First-principles data

compound	system	theory	remark	result
siloxane-terminated α-quartz SiO<sub>2</sub>(0001), bare	etch step (*O)3SiF + HF(g) → (*O)2SiF2 + *OH (HF breaking the Si-O back bond; once the site has reacted with 1 HF), periodic slab with a lateral area of 1.44 nm²	transition-state theory on RPBE//r2SCAN+rVV10	r2SCAN+rVV10 missed its lab check on barriers	log₁₀[r(1 Torr, 25 °C)/s⁻¹] for reaction from the gas phase (r per free site) -17.0; log₁₀[r(1 Torr, 250 °C)/s⁻¹] for reaction from the gas phase (r per free site) -8.7; log₁₀[r(1 Torr, 600 °C)/s⁻¹] for reaction from the gas phase (r per free site) -4.2
(2×1)-reconstructed Ge(100) surface with each dimer atom capped by a single H	etch step (*Ge)2(*GeH)Ge• + SF4(g) → (*Ge)2(*GeH)GeF + SF3(g) (the dangling bond taking F from SF4), periodic slab with a lateral area of 1.28 nm²	transition-state theory on RPBE//r2SCAN+rVV10	r2SCAN+rVV10 missed its lab check on barriers; semilocal DFT tends to lower or remove radicals' barriers	log₁₀[r(1 Torr, 25 °C)/s⁻¹] for reaction from the gas phase (r per free site) -8.2; log₁₀[r(1 Torr, 250 °C)/s⁻¹] for reaction from the gas phase (r per free site) -3.9; log₁₀[r(1 Torr, 600 °C)/s⁻¹] for reaction from the gas phase (r per free site) -1.3
Si0.5Ge0.5(100)-(2×1), with one H on each dimer atom	etch step (*Ge)(*Si)(*SiH)GeF + HF(g) → (*Ge)(*Si)GeF2 + *SiH2 (HF breaking the Ge-Si dimer bond), at the Ge that starts bonded to F at 1.77, Si at 2.40, Si at 2.46 and Ge at 2.44 Å, whose 2.46 Å bond breaks, 1.22 nm² cell	transition-state theory on r2SCAN+rVV10	this method missed its lab check on barriers; one random arrangement of the alloy	log₁₀[r(1 Torr, 25 °C)/s⁻¹] for reaction from the gas phase (r per free site) -13.8; log₁₀[r(1 Torr, 250 °C)/s⁻¹] for reaction from the gas phase (r per free site) -6.5; log₁₀[r(1 Torr, 600 °C)/s⁻¹] for reaction from the gas phase (r per free site) -2.6; log10 of the rate constant in s⁻¹ for reaction from the adsorbed state at 25 °C -13.1; log10 of the rate constant in s⁻¹ for reaction from the adsorbed state at 250 °C -2.0; log10 of the rate constant in s⁻¹ for reaction from the adsorbed state at 600 °C 3.9